1. Ga4Fe4MnCd3S16 [No. 111]: r²SCAN crystal density 3.78 g/cc, energy relative to competing phases 39 meV atom⁻¹, atomisation energy per atom 3.71 eV per atom
2. Nb2GaAgS5 [No. 156]: r2SCAN+rVV10 crystal density 5.08 g/cc, energy relative to competing phases 75 meV atom⁻¹, atomisation energy per atom 4.86 eV per atom, density of states at the Fermi level 0.39 per eV per atom
3. WPtSe4 [No. 149]: rev-vdW-DF2 crystal density 8.66 g/cc
4. GaSe [P-6m2]: r2SCAN+rVV10 crystal density 5.04 g/cc, energy relative to competing phases -90 meV atom⁻¹, atomisation energy per atom 3.54 eV per atom; vs experiment: GaSe (hexagonal, P63/mmc): density 5.03 g/cm³
5. Cu2Be2GeO5 [Cc]: r²SCAN crystal density 4.87 g/cc, energy relative to competing phases 80 meV atom⁻¹
6. CoMo3P4 [No. 58]: r2SCAN+rVV10 crystal density 6.93 g/cc, energy relative to competing phases 117 meV atom⁻¹, atomisation energy per atom 5.21 eV per atom, density of states at the Fermi level 0.26 per eV per atom
7. V2RuAg [P4/mmm]: r²SCAN crystal density 8.86 g/cc, energy relative to competing phases 131 meV atom⁻¹, atomisation energy per atom 4.78 eV per atom, density of states at the Fermi level 0.64 per eV per atom
8. Ge2ON2 [No. 12]: r²SCAN crystal density 6.13 g/cc, energy relative to competing phases 112 meV atom⁻¹, atomisation energy per atom 4.58 eV per atom
9. FeVHf [No. 74]: r2SCAN+rVV10 crystal density 10.47 g/cc, atomisation energy per atom 5.69 eV per atom, density of states at the Fermi level 0.591 per eV per atom
10. Ta2TiGa2Sr2O10 [No. 44]: r²SCAN crystal density 5.91 g/cc, atomisation energy per atom 6.22 eV per atom
11. Ga [No. 166], without spin polarization: r²SCAN crystal density 5.31 g/cc, atomisation energy per atom 2.76 eV per atom, density of states at the Fermi level 0.278 per eV per atom; vs experiment: Ga (Cmce): cohesive energy 66 kcal/mol, or 2.86 eV per atom (298 K); Ga (orthorhombic, A11, Cmce): density 5.907 g/cm³
12. MoZr2CuN4 [No. 1]: r²SCAN crystal density 6.67 g/cc, energy relative to competing phases 88 meV atom⁻¹, atomisation energy per atom 6.14 eV per atom, density of states at the Fermi level 0.09 per eV per atom
13. Au4Cu3Ni [No. 123]: r²SCAN crystal density 14.98 g/cc, energy relative to competing phases 34 meV atom⁻¹, atomisation energy per atom 3.76 eV per atom, density of states at the Fermi level 0.35 per eV per atom
14. MoSr3Te5 [No. 38]: r²SCAN crystal density 5.08 g/cc, energy relative to competing phases 317 meV atom⁻¹, atomisation energy per atom 3.63 eV per atom, density of states at the Fermi level 0.19 per eV per atom
15. AlInSrO4 [No. 62]: r²SCAN crystal density 5.25 g/cc, energy relative to competing phases 73 meV atom⁻¹, atomisation energy per atom 5.45 eV per atom
16. WOCl4 [I4]: r2SCAN+U+rVV10 crystal density 4.08 g/cc, energy relative to competing phases -35 meV atom⁻¹; vs experiment: density 3.95 g/cm³ (tetragonal)